Calculated properties

We ran r2SCAN+rVV10 on the reaction O-H* + MoCp2H2 → O-MoH(C5H5)2* + H2 (MoCp2H2 = bis(cyclopentadienyl)dihydridomolybdenum) at a full inhibitor layer of (dimethylamino)trimethylsilane (bound by SiMe3(NMe2) + H* → SiC3H9* + C2H7N; 2.8 per nm²), less one molecule per cell, on amorphous SiO2 surface with an OH density of 4.1 nm⁻² (surface cell area 1.45 nm²) (remark: a spectator ligand has slipped on or left its metal; one patch of a glass that a learned potential made; the slab has a lower form) and found that its Bader charge of the reacting O atom at the transition state is -1.54 e and its Bader charge of the reacting Mo atom at the transition state is 1.53 e.